First-principles data

crystal & space group & system & theory & remark & result \\
\hline
a-SiO$_{2}$ with an OH site density of 4.1 sites/nm² & - & reaction O-H* + MoO2Br2 → O-MoO2Br* + HBr, surface cell area 1.45 nm² & HSE06-D3(BJ)//r²SCAN+rVV10 & r2SCAN+rVV10 missed its lab check on barriers; one patch of a glass that a learned potential made; the slab has a lower form & E$_{TS}$ − E$_{IS}$, with the adsorbed state as initial state (IS) 1.09 eV; transition-state energy relative to the separated reactants -0.06 eV \\
clean W(110) surface & - & reaction [CH2O]* + Hf(NEtMe)4 → NEtMe* + [CH2O]Hf(NEtMe)3* (Hf(NEtMe)4 = tetrakis(ethylmethylamido)hafnium) at a full inhibitor layer of trimethoxy(propyl)silane (bound by Si(nPr)(OMe)3 → SiC5H13O2* + CH2O* + ½ H2; 2.0 per nm²), 1.48 nm² slab cell, gas phase at 10 Pa & transition-state theory on rev-vdW-DF2//r²SCAN+rVV10 & not checked against measurements; other bonds change too; the product can fall back, so it assumes a further step that takes 1 s; with estimated vibrations & log10 of the site-normalised net rate (s⁻¹) at 150 °C, parallel reactions not considered -24.8; log10 of the site-normalised net rate (s⁻¹) at 250 °C, parallel reactions not considered -23.1; log10 of the site-normalised net rate (s⁻¹) at 350 °C, parallel reactions not considered -22.6 \\
dimolybdenum nitride & I4$_{1}$/amd, no. 141 & randomly placed Al atoms on Mo sites, 6.2 defects per 100 lattice sites, i.e. 9% of the Mo sublattice, static lattice, directionally averaged & r²SCAN + Kubo-Greenwood on PBEsol geometries & not checked against measurements; the perfect host distorts too; even the perfect host changes shape in PBEsol, so it may not keep this structure & ρ$_{0}$ 103 uOhm cm; concentration-normalised residual resistivity of the defects 16 μΩ cm per % of sites \\
metallic silver & Fm$\bar{3}$m, no. 225 & free-standing 0.55 nm diameter [110] nanowire, 4 atoms in one repeat length & PBEsol + non-self-consistent spin-orbit coupling on rescaled r²SCAN geometries & - & density of states at the Fermi level 0.261 states/(eV atom) \\